First-principles data

Within revTPSS, GeSb$_{2}$S$_{4}$ (R-3m, No. 166) is found to have a density of states within about 0.2 eV of the Fermi level of 0.368 states/eV per atom.

Cr$_{2}$B$_{3}$ (Cmcm, No. 63) (+2.4% shear strain between [100] and [001]) was studied in DFT (PBEsol), where its density of states within about 0.2 eV of the Fermi level equals 0.631 states/eV per atom, its energy relative to the unstrained cell equals 3.293 meV/atom and its shear stress equals 5.756 GPa.

Within HSE06 hybrid DFT, PdPt$_{4}$Ni$_{3}$ (I4/mmm, No. 139) (+0.5% biaxial strain in the (110) plane) is found to have a computed band gap of 0.00 eV.

Within MACE-MPA-0 (machine-learned potential), TaCr$_{2}$C$_{2}$ (R-3m, No. 166) is found to have a volume of 10.3 Å³/atom.

Within r2SCAN meta-GGA, Sc$_{4}$NbP$_{5}$ (Immm, No. 71) is found to have a density of 3.922 g/cm³, a mean distance to the nearest neighbour of 2.608 Å, a lattice constant a of 3.711 Å, a lattice constant b of 5.234 Å, a lattice constant c of 18.64 Å and a mean distance from the Nb site to its 6 nearest neighbours of 2.596 Å.

Within PET-MAD-S 1.6 (machine-learned potential), ordered AlP$_{0.5}$Sb$_{0.5}$ (P3m1, No. 156) is found to have an elastic constant C44 of 29.23 GPa, a Poisson's ratio (Hill average) of 0.273, a Vickers hardness (empirical estimate) of 5.141 GPa, a longitudinal speed of sound in a polycrystal of 5.613 km/s, a transverse speed of sound in a polycrystal of 3.138 km/s and an elastic Debye temperature of 356.5 K.

Ni$_{5}$AuIn$_{9}$ (P31m, No. 157) was studied in AM05, where its computed band gap equals 0.00 eV.

Rn (Fm-3m) (started as R-3m) was studied in BEEF-vdW, where its shear modulus (Hill average) equals 1.30 GPa, its Young's modulus (Hill average) equals 3.40 GPa, its elastic constant C11 equals 3.90 GPa, its elastic constant C12 equals 2.54 GPa and its elastic constant C44 equals 1.99 GPa.